With DFT-HSE06, we obtain for Pb4Sn4S4TeSe3 (R3m) (remark: doubtful: it includes the strain energy of another functional's geometry) an energy of mixing ΔE_mix (reference states: PbSnSSe and PbSnSTe, both in space group R3m) of 4.798 meV atom⁻¹.